{"formula": "amorphous CaMgSi2O6", "case": "reaction Ca-O + H2 → Ca-H + H-O of one molecule with one Ca-O bond, at one 2.47 Å bond picked as typical, with the attacked Ca bonded to 5 O, and the leaving O to 1 Si, 2 Mg and 1 Ca at angles of 92°, 97° and 117° to the bond", "xc": "transition-state theory on r2SCAN+rVV10", "remark": "not checked against measurements; a learned potential made the glass; other bonds change too; the search is unsure in glasses with a metal; rough, as the saddle's unstable mode wasn't resolved; includes a lasting rearrangement of the glass; no tunnelling or back reaction", "lg r at 400 °C (reaction frequency r per bond in s⁻¹, gas uptake equilibrated at 1 bar)": -14.7, "lg r at 900 °C (reaction frequency r per bond in s⁻¹, gas uptake equilibrated at 1 bar)": -5.7}